* PbTi2SnO6 (Amm2), +3.6% (001) biaxial strain: DFT-PBEsol softest optical mode frequency at q = 0 (negative if unstable) 51.64 cm⁻¹
* CsKTiF6 (P312), constrained to the CsKZrF6 lattice: DFT-HSE06 calculated smallest valence-to-conduction band gap at the same k-point 7.201 eV
* pseudocubic Si3P4 (P-43m): MS2 (remark: doubtful: it includes the strain energy of another functional's geometry) ΔEf -0.1 eV per atom
* Mg3Pb3Se5Te (P3m1): DFT-HSE06 ΔEf -0.9 eV per atom